First-principles data

## orthorhombic CrCa3N3 (#63)
r²SCAN and HSE06 results
static permittivity: 19

## tetragonal AlMg14CuO16 (#123)
r²SCAN results
rms displacement at 298 K (O, c): 0.066 Å
rms displacement at 298 K (O, perpendicular to c): 0.065 Å